## tetragonal Nb3Hg2 [I4/mmm]
DFT (LDA) results
computed band gap: 0.0 eV

## orthorhombic HgZn2S3 [Pmm2], neutral V(S) (site 3 of 4), 48-atom supercell
DFT (r2SCAN) results
mean outward shift of the defect site's first shell of neighbours: -0.212 Å
largest shift of a host atom: 0.817 Å

## hexagonal Mg3Y3Cu2Ga (10-10) [P-62m], film 6.4 angstroms in thickness
r²SCAN+D3(BJ)-ATM results
work function: 3.1 eV

## In7GaSe5S3 [P3m1], Al substituting for In (site 1 of 7), 4.76% Al
DD-r²SCANH results
computed widest gap near the Fermi level: 1.575 eV
computed gap between filled and empty levels: 1.575 eV

## KNaHg2Br6 [R-3], (11-20) surface, 10.7 Å film
HSE12+SOC results
ionization energy: 7.8 eV

## monoclinic Mo3VS6Se2 [Pm], neutral v(Se) (next to 1 Mo and 2 V), 24-atom supercell
rev-vdW-DF2 results
remark: doubtful: the average over energy may be far from the value at the Fermi level itself, and can even change the other way
density of states within about 0.4 eV of the Fermi level: 0.242 states/eV per atom

## ZnCdTe2 [R3m], Sb substituting for Zn, 1 in 7
DFT (r2SCAN) results
lattice constant a: 4.527 Å
lattice constant c: 22.04 Å
mean distance from the doped site to its 4 nearest neighbours: 3.085 Å
change in volume per atom: 2.461 %

## trigonal SrRhO6At [P312]
DFT (PBEsol) results
shear modulus (Hill average): 43.00 GPa
Young's modulus (Hill average): 111.9 GPa
elastic constant C11: 199.7 GPa
elastic constant C12: 97.99 GPa
elastic constant C13: 58.06 GPa

## TiMo [Pm-3m]
DFT (PBEsol) results
computed band gap: 0.0 eV

## hexagonal CaZnSi [P6_3/mmc], Sn(Si), 12.5% Sn-doped
MS0 results
density of states within about 0.4 eV of the Fermi level: 0.253 states/eV per atom

## Hf2V3Co [R-3m], neutral Hf vacancy, 24-atom cell
hybrid DFT (HSE06) results
density of states within about 0.4 eV of the Fermi level: 0.819 states/eV per atom

## hexagonal HfZrCTe [P6_3mc], P(Te), substituted fraction x = 1/8
r²SCAN+D3(BJ) results
substitution energy: -0.6 eV

## monoclinic Ta3Nb2W5 (1 1 0) [P2/m], film 4.7 angstroms in thickness
r²SCAN+SOC results
density of states within about 0.2 eV of the Fermi level: 0.898 states/eV per atom

## monoclinic TiBrCl [Cm]
DFT (LDA) results
remark: doubtful: it includes the strain energy of another functional's geometry
energy of formation: -1.8 eV/atom

## tetragonal NbPd8 (1 0 0) [I4/mmm], film 4.1 angstroms in thickness
hybrid DFT (HSE06) results
computed band gap: 0.0 eV

## orthorhombic ZrCoGe [Pnma]
hybrid DFT (HSE06) results
density of states within about 0.4 eV of the Fermi level: 0.489 states/eV per atom

## tetragonal MgPt6Sn [P4/mmm], neutral Mg(Sn), 32-atom supercell
DFT (LDA) results
density of states within about 0.4 eV of the Fermi level: 0.670 states/eV per atom

## NaPSe3 [P-1], neutral Na vacancy, 30-atom cell, from the pure elements
DFT (PBEsol) results
defect formation energy: 2.8 eV

## B7P4AsSb2 [Cm], neutral B vacancy (site 7 of 7), 42-atom cell
DFT (r2SCAN) results
mean outward shift of the defect site's first shell of neighbours: -0.069 Å
largest shift of a host atom: 0.314 Å

## chalcopyrite AgAlSe2, P(Se), substituted fraction x = 1/16
DFT (LDA) results
remark: doubtful: it includes the strain energy of another functional's geometry
substitution energy: 1.5 eV

## TaNb2VN4 [P-6m2]
hybrid DFT (HSE06) results
density of states within about 0.2 eV of the Fermi level: 0.034 states/eV per atom

## tetragonal Fr2AsOF5 [I4mm]
PET-MAD-S 1.6 (machine-learned potential) results
bulk modulus: 23 GPa

## orthorhombic TaCo6Al5 (0 1 0) [Cmmm], film 18.3 angstroms in thickness
DFT (PBEsol) results
work function: 5.0 eV

## tetragonal RbNaS (1 0 0) [P4/nmm], film 11.6 angstroms in thickness
DFT (PBEsol) results
electron affinity: 1.8 eV